Calculated properties

r²SCAN on r²SCAN+rVV10 geometries run on Si28B6P4O75 model of BPSG with three B and two P for every 14 Si, reaction B-O + HF → B-F + H-O of one molecule with one B-O bond, for cleavage of an individual 1.35 Å B–O bond chosen for a low-lying transition state, target B bearing 3 O, departing O shared by 1 B and 1 Si, bridging angle 155° (remark: the same calculation in r2SCAN+rVV10 missed its lab check on reaction energies; the glass is a bond-switching model; other bonds change too; the molecule splits at another bond first) finished: net reaction energy E_rxn (reference: molecule in vacuum and empty glass matrix, negative values favorable) = -0.71 eV
PBEsol ΔSCF on r²SCAN+rVV10 geometries run on amorphous Al2O3 with a surface OH density of 7.2 nm⁻², C atom (bonded to 3 H and C; C-C 1.49 Å) of intact adsorbed acetone, coverage = 0.90/nm2 (remark: one small patch, and a learned potential made the glass; the surface is metastable, as it has a lower form) finished: EB(C 1s) (adsorbate-free surface E_vac = 0, calibrated to one experimental line) = 291.46 eV
r²SCAN+rVV10 run on W(110) with 0.9 O per nm² on its terrace, etch step *WO + *O → WO2(g) (the W is an adatom, and takes O from the terrace), 1.13 nm² cell (remark: not checked against measurements) finished: reaction energy to the separated products = 6.44 eV, E_rxn to the adsorbed product state = -0.04 eV, energy change on desorption of the gaseous product = 6.48 eV, reaction energy to the adsorbed product in its lowest form found = -0.44 eV, energy cost of releasing the gaseous product from its lowest adsorbed form found = 6.88 eV
optB88-vdW//rev-vdW-DF2 run on the reaction RuCp2* → Ru(Cp)* + (Cp)* on Ru/Si-terminated CsCl-type RuSi(110) (remark: this method puts whole depositions too far uphill) finished: reaction energy with each species adsorbed separately = -0.81 eV
ωB97M-V/SMD//B3LYP-D4 with 12 explicit outer waters run on the aqueous equilibrium [MnF4(H2O)2]⁻ + F⁻ ⇌ [MnF5(H2O)]²⁻ + H2O (remark: this method missed its lab check; the method's mean absolute error on like measurements is 1.8 log units) finished: log10 of the association constant at 25 °C = -0.6, ΔG° of reaction at 25 °C = 3.7 kJ mol⁻¹
optB88-vdW//rev-vdW-DF2 run on Ti(N(CH3)2)Cl adsorbed on Si-terminated C54-TiSi2(111) (remark: the same calculation in rev-vdW-DF2 missed its lab check) finished: formation energy relative to Ti(s), CH4(g), NH3(g), HCl(g) and H2(g) = -1.56 eV
DFT (r2SCAN) run on amorphous indium gallium zinc oxide with an atomic ratio of In:Ga:Zn = 2:2:1, O atom (bonded to 1 In, 1 Ga and 2 Zn; 3.88 Å from the defect) at interstitial H (charge +1; as a hydroxyl; nearest metals In at 2.5 Å, In at 2.7 Å, In at 2.7 Å, In at 2.7 Å and Zn at 2.7 Å) (remark: such values missed their lab check; a learned potential made the glass; includes a lasting rearrangement of the glass) finished: ¹⁷O NMR quadrupolar coupling parameter C_Q = 3.24 MHz, quadrupole asymmetry parameter η = 0.39
DFT (r2SCAN) run on amorphous indium gallium zinc oxide with an atomic ratio of In:Ga:Zn = 1:1:4, O atom (bonded to 2 In and 2 Zn; 3.70 Å from the defect) at interstitial H (charge -1; as a hydroxyl; nearest metals Zn at 2.4 Å, Zn at 2.5 Å, Ga at 2.5 Å, Ga at 2.8 Å and In at 3.2 Å) (remark: such values missed their lab check; a learned potential made the glass; it may ionize in a larger cell; metals trap two of the electrons, and in HSE06 such forms are almost never as stable as charge +1; includes a lasting rearrangement of the glass; the sign means little, as η is near 1) finished: ¹⁷O NMR quadrupolar coupling parameter C_Q = -2.43 MHz, quadrupole asymmetry parameter η = 0.97
ωB97M-V//ωB97X-D3(BJ) run on gaseous GeMeF3, name: trifluoro(methyl)germane finished: cation relaxation energy (E_relaxed − E_neutral geometry) = -1.07 eV
ωB97M(2)//PBE0-D3(BJ) run on the gas-phase reaction B(tBu)3 → BH(tBu)2 + Me2C=CH2 (remark: not checked against measurements) finished: ΔH_rxn at 298 K = 35.7 kJ mol⁻¹
r²SCAN+rVV10 run on clean Si0.5Ge0.5(001)-2×1, strained to the lattice of Si (−2.0%), reaction BH3(g) → BH2* + H* (dissociative adsorption) at the two atoms of one dimer (bare Si and bare Si), 2.36 nm² cell (remark: not checked against measurements; one random arrangement of the alloy) finished: adsorption energy of the reactant before it reacts (negative values mean binding) = -2.12 eV, product energy referenced to the separated reactants = -2.07 eV
RPBE//r²SCAN+rVV10 run on amorphous InGaZnO4 with 6.9 OH per nm², etch step *Ga + *OH + HBr(g) → *Ga-Br + H2O(g) (HBr turning OH into H2O, with its Br going to Ga), 1.16 nm² cell (remark: not checked against measurements; no saddle was found; one patch of a glass that a learned potential made; the barrier from the intact adsorbed state is unknown; the surface is metastable, as it has a lower form) finished: overall barrier including desorption (largest rise from any state to a later one) = 0.33 eV
rev-vdW-DF2 run on CH3N(C)CH2CH2NCH adsorbed on NiAl(110) exposing both Al and Ni atoms finished: total net Bader charge summed over the adsorbate atoms = -1.96 e, ΔΦ upon adsorption (1 adsorbate per 0.94 nm²) = -1.36 eV, upper end of the adsorbate's harmonic vibrational spectrum = 3025 cm-1
HISS run on O interstitial in 1:3:2 (In:Ga:Zn) amorphous In-Ga-Zn oxide, at a site where it rests at charge 0 as a peroxide ion, with O bonded to Ga at 1.87 Å, Zn at 2.13 Å, In at 2.46 Å, and O bonded to In at 2.18 Å, In at 2.26 Å (remark: a learned potential made the glass; not checked against measurements, and a related check on crystals missed; one site in one model) finished: (0/2-) defect level below the bottom of the conduction band = 1.64 eV, (0/2-) defect level above the top of the valence band = 2.12 eV
ωB97M-V//ωB97X-D3(BJ) run on gas-phase dissociation SnCl3(OPh)⁺ → SnCl3 + OPh⁺ (remark: not checked against measurements) finished: dissociation energy D_0 = 2.75 eV
rev-vdW-DF2 run on CCHCH(O)CHCH ring adsorbed on Mo(321) finished: total net Bader charge summed over the adsorbate atoms = -2.10 e, ΔΦ upon adsorption (1 adsorbate per 1.11 nm²) = -0.28 eV, upper end of the adsorbate's harmonic vibrational spectrum = 2998 cm-1
DFT (r2SCAN) run on one added water molecule (whole or as two hydroxyls) in amorphous In-Zn oxide (In:Zn = 1:5), at a site beside a void where it rests at charge 0 as two hydroxyls, with O bonded to Zn at 1.97 Å, Zn at 2.07 Å, Zn at 2.10 Å, and O bonded to Zn at 1.94 Å, Zn at 2.01 Å, In at 2.21 Å, Fermi level at the conduction band minimum, against water vapour (remark: a learned potential made the glass; not checked against measurements, and a related check on crystals missed; without dispersion; one site in one model) finished: E_form, charge state 0 = -1.38 eV
PBE0-D3(BJ)//ωB97X-D3(BJ) run on gas-phase DEA pathway from AsO(OH)2 to the fragment anion OH⁻ and its neutral counterpart AsO(OH) (remark: not checked against measurements) finished: 0 K thermochemical threshold energy = 0.05 eV
r²SCAN+rVV10 run on a shorted capacitor of tetragonal (P4mm) KNbO3 (001) between Pd(001) electrodes, 16 cation planes thick, ending in NbO2 below and KO above, fcc Pd strained to fit the film, abrupt single-domain model, polarized toward the top interface, reached by spontaneous reversal from the opposite polarity, at the interface that the polarization points away from (remark: not checked against measurements) finished: number of contacts per unit area between film O and electrode Pd atoms = 12.7 per nm², smallest interatomic separation between film-side O and electrode-side Pd = 2.19 Å, mean interfacial bond length between film O and electrode Pd = 2.19 Å, number of contacts per unit area between film Nb and electrode Pd atoms = 25.4 per nm², smallest interatomic separation between film-side Nb and electrode-side Pd = 3.03 Å, mean interfacial bond length between film Nb and electrode Pd = 3.03 Å
HSE06 on r²SCAN+rVV10 geometries run on 4-cation-layer rutile (P42/mnm) GeO2(100) slab in vacuum, no adsorbates (remark: not checked against measurements; the k-mesh can miss a band edge) finished: mean ionization potential (IP) of the top and bottom surfaces = 9.78 eV, average electron affinity (EA) of the top and bottom surfaces = 5.58 eV, theoretical band-gap energy (counting any surface states) = 4.20 eV
scalar-relativistic r²SCAN run on pair of neutral V and Cd atoms in vacuum, lowest-energy state found, ratio of the interatomic potential to the unscreened nuclear repulsion (remark: not checked against measurements; r2SCAN's free V atom has a configuration that isn't the lowest in CCSD(T)) finished: screening function at r = 1 Å = 0.00873, screening function at r = 1.1 Å = 0.00636, screening function at r = 1.2 Å = 0.00468, screening function at r = 1.3 Å = 0.00339, screening function at r = 1.4 Å = 0.00244, screening function at r = 1.5 Å = 0.00176
r²SCAN+rVV10 run on adsorbed NH3 on a bare monoclinic ZrO2 (-111) surface, adsorbed as the whole molecule, 0.75 per square nanometre finished: adsorption energy, negative when adsorption is favourable = -1.32 eV
r²SCAN-D4/SMD//B3LYP-D4 run on NH3-mediated Si–Ge bond hydrolysis in SiH2(GeH3)–GeH3 (SiGe cluster model) in water, 1 M etchant, +3 explicit H2O, direct reaction, no adduct formed (remark: this method missed its lab check; ωB97M-V's barriers for Ge and SiGe are far above those from measured etch rates) finished: maximum Gibbs energy rise from the reactants or any minimum to a later transition state at 25 °C = 71.6 kJ mol⁻¹, per-bond log10 TST rate (rate in s⁻¹) for 1 M etchant at T = 25 °C = 0.3
a collision-limit estimate on ωB97M(2)//PBE0-D3(BJ) run on the gas-phase reaction GeMe3(tBu) → GeMe3 + tBu (remark: not checked against measurements) finished: upper bound on log10(k∞/s⁻¹) at 200 °C = -13.7, upper bound on log10(k∞/s⁻¹) at 300 °C = -7.8, upper bound on log10(k∞/s⁻¹) at 400 °C = -3.6